Computed values

r²SCAN with HSE06 band edges predicts that Cl_Si in FeSi-type RuSi in P2_13 (remark: a further charge may be stable; this method missed its lab check) has a highest stable charge q of 1 e and a lowest stable net charge of 0.00 e.
PBE0-D3(BJ)//ωB97X-D3(BJ) predicts that the removal of NH2 from gaseous MgH(NH2) to leave MgH (remark: not checked against measurements) has a ΔE_diss(0 K) of 3.40 eV.
rev-vdW-DF2 gives cuprite Cu2O (remark: not checked against measurements) a heat of formation at 298 K from solid copper and O2 gas at 1 bar, with harmonic phonons of -0.462 eV per atom.
rev-vdW-DF2//r²SCAN+rVV10 gives AlMe2(OiPr) adsorbed on bare Si0.5Ge0.5(100), with buckled dimers (p(2×2)) (molecular adsorption, coverage 0.82 nm⁻²) (remark: the same calculation in r2SCAN+rVV10 missed its lab check; one random arrangement of the alloy; counts from the monomer, though the vapour can be largely dimers; at best metastable, as a reacted form is lower in r2SCAN+rVV10) an energy of adsorption, negative when adsorption is favorable of -2.20 eV.